Formula	Space group	Case	Functional	Result
Sc6ZnAl5	Cmmm	-	PBEsol	density of states within about 0.4 eV of the Fermi energy 0.510 states/eV per atom
Cu7Fe	I4/mmm	-	BEEF-vdW	density of states within about 0.4 eV of the Fermi energy 0.653 states/eV per atom; largest atomic spin magnetic moment 2.617 Bohr magnetons
CdZnRu₄Y₆	P4/mmm	uniaxially strained by -2.25% along [001]	optPBE-vdW	density of states within about 0.4 eV of the Fermi energy 0.643 states/eV per atom
Ir4CuNi3	Amm2	-	PBEsol	density of states within about 0.4 eV of the Fermi energy 1.290 states/eV per atom; energy per atom referenced to the Fmm2 atomic arrangement -0.956 meV atom⁻¹